Simulation summary

Crystal	Space group	Theory	Remark	Formation enthalpy [eV/atom]	experimental value
PVZr	P-62m, No. 189	HSE06 hybrid DFT	doubtful	-1.33	-
BaZnO2	Cmcm	r2SCAN meta-GGA	-	-2.26	-
AlNi<sub>2</sub>Pt<sub>2</sub>	C2/m, No. 12	HSE06 hybrid DFT	-	-0.48	-
AlB2-type ScZn<sub>2</sub>	-	PET-MAD-S 1.6 (machine-learned potential)	-	-0.43	-
B2In2PAs3	Cm	r2SCAN meta-GGA	-	0.12	-
TiHfPtSe6	P312	r2SCAN+rVV10	-	-1.03	-
Ba6SnGeO2	Fm-3m	MACE-MPA-0 (machine-learned potential)	-	-1.38	-
LiNb<sub>2</sub>O<sub>8</sub>Ta	Cm, No. 8	r2SCAN meta-GGA	-	-2.85	-
In<sub>3</sub>NP<sub>2</sub>	Imm2, No. 44	r2SCAN meta-GGA	-	-0.20	-
GeNi<sub>2</sub>Sb	P-6m2, No. 187	HSE06 hybrid DFT	-	-0.30	-
CuSn	Cmcm, No. 63	vdW-DF-cx	-	-0.02	-
SiO2	P6322	DFT (PBEsol)	-	-2.85	SiO2 (α quartz, P3121): formation enthalpy = -911 kJ/mol (298.15 K)